First-principles data

Tl-doped 3C-SiC (F-43m, 7.6×10²⁰ cm⁻³, 1.56% of C sites substituted) (neutral dopants in a periodic supercell, undoped r2SCAN lattice parameters, without SOC) was studied in LAK on r2SCAN geometries (remark: not checked against measurements), where its theoretical bandgap of the undoped material equals 2.134 eV.
Within HSE06 on r2SCAN geometries, Pmc21 MgZnO₂ doped with 1.3×10^21 cm^-3 Ce on Zn sites (6.25% substitution) (non-SOC calculation, ordered alloy host at its undoped r2SCAN lattice constants, periodic neutral impurity array) (remark: not checked against measurements) is found to have a theoretical bandgap of the undoped material of 3.844 eV.
Ge-doped 2H-MoTe₂ (P63/mmc) with 2.08% of Te sites substituted (5.4×10²⁰ cm⁻³) (layered bulk, periodic dopants (q = 0), undoped r2SCAN+rVV10 cell, w/o SOC) was studied in LAK on r2SCAN+rVV10 geometries (remark: not checked against measurements), where its theoretical bandgap of the undoped material equals 0.941 eV and its theoretical lowest unoccupied minus highest occupied band energy in the doped supercell over the k-point set equals 0.949 eV.
bulk InP (F-43m) in which 1.56% of the indium sites are occupied by boron (impurity density 3.1×10²⁰ cm⁻³) (periodically arranged neutral impurities, cell dimensions from r2SCAN+rVV10 for the undoped crystal, no spin-orbit interaction) was studied in TASK on r2SCAN geometries (remark: not checked against measurements), where its theoretical bandgap of the undoped material equals 1.814 eV and its theoretical lowest unoccupied minus highest occupied band energy in the doped supercell over the k-point set equals 1.676 eV.
Within LAK on r2SCAN geometries, manganese-doped P6₃mc ZnO with 1.39% substitution on the zinc sublattice (5.9×10²⁰ dopant atoms/cm³) (neutral dopants in a periodic supercell, undoped r2SCAN lattice parameters, without SOC) (remark: not checked against measurements) is found to have a theoretical bandgap of the undoped material of 1.463 eV.
InAlP2 (P-4m2) with Sn on 12.5% of the In sites (1.4×10²¹ cm⁻³) (ordered alloy, periodic array of neutral dopants, at the undoped r2SCAN lattice, no spin-orbit coupling) was studied in HSE06 on r2SCAN geometries (remark: not checked against measurements), where its theoretical bandgap of the undoped material equals 2.266 eV.
Within LAK on r2SCAN geometries, BAs (F-43m) with Se on 1.56% of the As sites (5.7×10²⁰ cm⁻³) (periodic array of neutral dopants, at the undoped r2SCAN lattice, no spin-orbit coupling) (remark: not checked against measurements) is found to have a theoretical bandgap of the undoped material of 1.714 eV.
Within r²SCAN, GaN (P63mc) with Zr on 2.78% of the Ga sites (1.2×10²¹ cm⁻³) (periodic array of neutral dopants, at the undoped r2SCAN lattice, no spin-orbit coupling) (remark: not checked against measurements) is found to have a theoretical bandgap of the undoped material of 2.327 eV.
Within r²SCAN, MgZnO₂ (Pmc2₁) containing 6.6×10²⁰ cm⁻³ Ga dopants on Mg sites (Ga occupancy of 3.12% of the Mg sites) (non-SOC calculation, ordered alloy host at its undoped r2SCAN lattice constants, periodic neutral impurity array) (remark: not checked against measurements) is found to have a theoretical bandgap of the undoped material of 2.659 eV.
W-doped rutile GeO₂ (P42/mnm) with 2.08% of the Ge sites substituted (7.5×10²⁰ cm⁻³) (periodic charge-neutral dopants, lattice of the undoped crystal from r2SCAN, site point group mmm, no spin-orbit coupling) was studied in TASK on r2SCAN geometries (remark: not checked against measurements), where its theoretical bandgap of the undoped material equals 3.378 eV.
heavily zinc-doped SiGe (F-43m, 1.5×10²¹ dopant atoms/cm³ on 6.25% of the germanium sites) (non-SOC calculation, ordered alloy host at its undoped r2SCAN lattice constants, periodic neutral impurity array) was studied in TASK on r2SCAN geometries (remark: not checked against measurements), where its theoretical bandgap of the undoped material equals 1.106 eV.
Within r2SCAN on r2SCAN+rVV10 geometries, 2H-WSe2 (P63/mmc) with Re on 12.5% of the W sites (2.0×10²¹ cm⁻³) (bulk layered crystal, periodic array of neutral dopants, at the undoped r2SCAN+rVV10 lattice, site symmetry mm2, no spin-orbit coupling) (remark: not checked against measurements) is found to have a theoretical bandgap of the undoped material of 1.136 eV.
monoclinic β-Ga₂O₃ (C2/m) with 4.17% of the Ga atoms replaced by V (1.6×10²¹ cm⁻³) (periodic supercell, dopant charge state q = 0, site next to 6 O, undoped r2SCAN cell parameters, site point group m, SOC not included) was studied in TASK on r2SCAN geometries (remark: not checked against measurements), where its theoretical bandgap of the undoped material equals 4.058 eV.
Within LAK on r2SCAN geometries, 3C-SiC (F-43m) with Tl on 6.25% of the Si sites (3.0×10²¹ cm⁻³) (periodic array of neutral dopants, at the undoped r2SCAN lattice, no spin-orbit coupling) (remark: not checked against measurements) is found to have a theoretical bandgap of the undoped material of 2.134 eV.
Within HSE06 on r2SCAN geometries, heavily manganese-doped SiGe (F-43m, 1.5×10²¹ dopant atoms/cm³ on 6.25% of the silicon sites) (non-SOC calculation, ordered alloy host at its undoped r2SCAN lattice constants, periodic neutral impurity array) (remark: not checked against measurements) is found to have a theoretical bandgap of the undoped material of 1.091 eV.